Compound; Space group; System; Theory; Largest magnetic moment on any atom calculated with PBEsol+U+V [μB]
orthorhombic Sr3Cu2O5; Immm; element: Cu; PBEsol+U+V (U and V by linear response); 0.59
monoclinic Cu2NiSiO5; C2/m; element: Cu; PBEsol+U+V (U and V by linear response); 1.71
monoclinic Ti2VO5; C2/c; element: V; PBEsol+U+V (U and V by linear response); 2.20
monoclinic KV3O7; C2/m; element: V; PBEsol+U+V (U and V by linear response); 0.75
Sr2V3O9; Cc; element: V; PBEsol+U+V (U and V by linear response); 0.73